compound & space group & system & theory & result \\
\hline
W5TiNi2 & P-4m2 & - & DFT (r2SCAN) & volume 14.6 Å³/atom \\
tetragonal HfMn₂Ga₅ & No. 139 & without spin polarization & LAK & calculated Eg 0.00 eV \\